Simulation summary

Nb9MoO25 (C2) by r2SCAN+U → electronic density of states at the Fermi level N(E$_{F}$) 0.16 per eV per atom
Cs$_{3}$Sn$_{2}$I$_{4}$Cl$_{3}$ (#44) by r2SCAN+rVV10 → EFG V$_{zz}$ (Sn) -4.14 ×10²¹ V/m², (V$_{xx}$ − V$_{yy}$)/V$_{zz}$ at the Sn site 0.87
Cs2RbTiF6 (#2) by r2SCAN+U shifted to the HSE06 gap → energy at which direct absorption first reaches 1 per micrometre 8.12 eV, calculated absorption onset relative to the band gap 4.81 eV, energy at which direct absorption first reaches 10 per micrometre 8.33 eV, coefficient of direct absorption for 589 nm light 0.00 per μm, limiting efficiency of a 0.5-micrometre-thick solar cell based on the direct absorption spectrum 0.0 %
Lu$_{3}$RuO$_{7}$ (#38) by r2SCAN → elastic stiffness C44 93.2 GPa, elastic stiffness C55 79.2 GPa, elastic stiffness C66 112 GPa
Pb2TeS (R-3m) by r2SCAN+rVV10 → electron effective mass in the ab plane 0.19 mₑ, effective mass of electrons along the crystallographic c axis 0.16 mₑ
LiInO2 (I41/amd) by r2SCAN → splitting of the top two valence bands 0.00 eV
BiTaO4 (P-1) by r2SCAN shifted to the HSE06 gap → refractive index n (λ → ∞) 2.28, high-frequency dielectric constant 5.22, refractive index at 589 nm 2.36, birefringence Δn at long wavelengths 0.073, double refraction for 589 nm light 0.080, Abbe number V$_{d}$ 24
C$_{18}$H$_{32}$Cl$_{2}$N$_{2}$O$_{4}$ (#2) by r2SCAN+rVV10 → elastic stiffness C24 -4.5 GPa, elastic stiffness C25 3.1 GPa, elastic stiffness C26 -0.3 GPa, elastic stiffness C34 -2.0 GPa, elastic stiffness C35 -2.1 GPa, elastic stiffness C36 -0.5 GPa